Compound; Space group; Functional; Result
HfTaPt2Si2; Pmn21; r²SCAN; "D_calc 14.40 g cm⁻³; mean nearest-neighbour distance 2.514 Å; a 3.844 Å; lattice parameter b 6.491 Å; unit-cell edge length c 7.447 Å; mean Hf–neighbor distance (15 nearest neighbors) 3.002 Å"
Sr2Cu2BiSb; C2/m; r²SCAN; "D_calc 6.519 g cm⁻³; mean nearest-neighbour distance 2.875 Å; a 19.52 Å; lattice parameter b 4.567 Å; unit-cell edge length c 7.918 Å; cell angle beta (conventional cell) 113.9 °"